First-principles data

| Formula | Space group | System | Theory | Remark | γ_surf [J/m²] |
|---|---|---|---|---|---|
| CdAl | R-3m | (10-10) surface, 6.0 Å film | PBE+D3 | - | 0.8 |
| rock-salt HfN | Fm-3m | (001) surface, 20.4 Å film | optB88-vdW | doubtful: it includes the strain energy of another functional's geometry | 1.8 |
| (110) tetragonal MnFePtCo surface | P4mm | d_slab = 4.1 Å | PBE | - | 1.8 |
| (001) orthorhombic TiPtSi surface | Pnma | d_slab = 18.3 Å | LDA | doubtful: it includes the strain energy of another functional's geometry | 2.7 |